SbIn3O6 (P21/m) was studied in r2SCAN, where its density equals 7.166 g/cm³, its mean distance to the nearest neighbour equals 2.103 Å, its lattice constant a equals 8.917 Å, its lattice constant b equals 3.361 Å, its lattice constant c equals 9.047 Å and its β of the conventional cell equals 106.0 °. AlB2-type CrB2 (P6/mmm) (-1% uniaxial strain along [0001]) was studied in SevenNet-l3i5 (machine-learned potential), where its energy relative to the unstrained cell equals 0.743 meV/atom and its uniaxial stress, positive in tension equals -3.073 GPa. Within r2SCAN, In2GeTe4 (I-4m2) is found to have a volume of 30.6 Å³/atom. Within TASK, Ge6SSe4Te (Cm) (at 4.5 GPa) is found to have a calculated band gap of 0.46 eV. Ni3Al5 (C2/m) (+3% biaxial strain in the (001) plane) was studied in PET-OMat-S (machine-learned potential), where its volume equals 13.8 Å³/atom. Within r2SCAN, W2Si (P-31m) (-1% biaxial strain in the (0001) plane) is found to have a volume of 17.6 Å³/atom. Ni10HgAu (C2/m) (+6.75% shear strain between [010] and [100]) was studied in PBEsol, where its magnetic moment equals 0.40 μB/atom. Within r2SCAN, LuGe3 (Cmcm) (on the lattice of TiGe3) is found to have an elastic Debye temperature of 383.9 K. LaAu2ZnPb (P4/nmm) was studied in mBEEF (remark: doubtful: it includes the strain energy of another functional's geometry), where its formation energy equals -0.64 eV/atom. Within r²SCAN+D3(BJ), C18H8N4Te2 (C2/m) (+2% biaxial strain in the (001) plane) is found to have a volume of 11.2 Å³/atom. C14H20CuF12N2O2 (P2/c) was studied in HSE03, where its magnetic moment equals 0.02 μB/atom. ordered In0.4Al0.6As0.8Sb0.2 (Imm2) was studied in TASK, where its electron effective mass equals 0.13 m_e.